GGA-PBEsol run on Ge at the bcc Mo Σ5 (310)[001] symmetric tilt GB, one solute per 0.78 nm² of boundary area (remark: only its sign in r2SCAN was checked against measurements) finished: Rice-Wang embrittlement energy per solute atom, signed negative for embrittlers and positive for cohesion enhancers, solute not redistributed after cleavage = -1.50 eV